When the Ca interstitial (Caᵢ) in GaN (minimum-energy geometry along the jump path) is calculated with PBEsol (remark: not checked against measurements), the relaxation volume in charge state +2 with the Fermi level at the valence band maximum is 20.0 Å^3 and the ΔV_rel (q = +2, E_F = E_C) is 31.2 Å^3. We ran RPBE on rescaled r2SCAN geometries on cubic Ta (Im3̄m) (remark: not checked against measurements) and found that its ballistic conductance per cross-sectional area of the bulk crystal for [011] transport at room temperature is 1.68 ×10¹⁵ S/m². When the CoSi₂(001)/Pca2_1-Hf₀.₅Zr₀.₅O₂(001)/CoSi₂(001) junction in short circuit with Si termination of both electrodes (monodomain ordered-alloy film 6 cation layers thick, fluorite-type CoSi₂ strained into registry with it, atomically sharp interfaces, cubic fluorite taken as zero polarization) is calculated with r2SCAN+rVV10 (remark: not checked against measurements; the electrode is strained by up to 5.1%; the film is so thin that its interfaces distort its middle), the out-of-plane zero-field polarization of the structure at the film center, relative to cubic fluorite is 54.5 μC/cm², the electric displacement field at the center of the film is 54.2 μC/cm² and the mid-film strain along the film normal, referenced to bulk with identical in-plane lattice constants is -0.2 %. When gaseous CuOCl is calculated with PW6B95-D3(BJ)//ωB97X-D3(BJ) (remark: the singlet is spin-contaminated, so the true gap may be twice this), the singlet–triplet gap (E_S − E_T) is 39.4 kJ mol⁻¹. When the gas-phase reaction cyclo[CH(CH2CH3)CH2CH2CH2CH2CH2] → cyclo[CH2CH2CH2CH2CH2CH] + C2H5 is calculated with ωB97M-V//PBE0-D3(BJ), the ΔH_rxn at 298 K is 364.4 kJ mol⁻¹. We ran LDA on ZB AlN containing 12.5% zinc and 12.5% titanium (cation basis) (0 GPa, Al₃₆Zn₆Ti₆N₄₈ quasirandom supercell, single configuration) (remark: the same calculation in HSE06 missed its lab check) and found that its calculated band gap (counting any defect levels) is 1.7 eV. When a surface Al atom (bonded to 3 N, and to Cl of the adsorbate; 0.1 Å below the adsorbate-free surface's top heavy atom) beside reacted BCl3 (split into BCl2 (on Al and N) and Cl (on Al)) on pristine AlN(101̄0) (θ = 1.08 nm⁻²) is calculated with PBEsol ΔSCF on r2SCAN+rVV10 geometries (remark: its lab check passed, but had no case like this; other products may be lower), the Al 2p3/2 core-level shift with respect to the substrate line is 1.67 eV. When wurtzite-type ZnO ((0001) film under +1% biaxial strain, lowest of the unconstrained polarization-reversal paths found, 48 f.u. reversed) is calculated with LDA (remark: not checked against measurements), the polarization switching barrier is 64.1 meV per formula unit.